orthorhombic Co₃Si in Cmcm, #63 by HSE06 hybrid DFT (remark: doubtful: it includes the strain energy of another functional's geometry) -> E_f -0.2 eV per atom
trigonal FrLi₃S₂ in P-3m1, #164 by r2SCAN meta-GGA -> E_f -1.2 eV per atom
orthorhombic NiPd₅Si₃ in Amm2, #38 by r2SCAN meta-GGA -> E_f -0.6 eV per atom
W2MoSe3STe2 in Cm by rev-vdW-DF2 -> E_f -0.5 eV per atom
tetragonal YGeS in P4/nmm, #129 by HSE06 hybrid DFT (remark: doubtful: it includes the strain energy of another functional's geometry) -> E_f -1.5 eV per atom
monoclinic FrAsH in C2/m, #12 by DFT (PBEsol) -> E_f -0.3 eV per atom
tetragonal Ru₂CoAl₂ in I4/mmm, #139 by r2SCAN meta-GGA -> E_f -0.3 eV per atom
orthorhombic Nb₃W₃Mo₂ in Immm, #71 by PET-OMat-S (machine-learned potential) -> E_f -0.1 eV per atom
monoclinic Ag₄SiGeTe₆ in Cm, #8 by WC (remark: doubtful: it includes the strain energy of another functional's geometry) -> E_f 0.1 eV per atom
trigonal NiAgCu₄ in P-3m1, #164 by DFT (PBEsol) -> E_f 0.1 eV per atom
monoclinic K₂SrZn₂S₄ in C2/m, #12 by HSE06 hybrid DFT -> E_f -1.4 eV per atom
tetragonal Sc₂HfIn in P4/mmm, #123 by r2SCAN meta-GGA -> E_f -0.3 eV per atom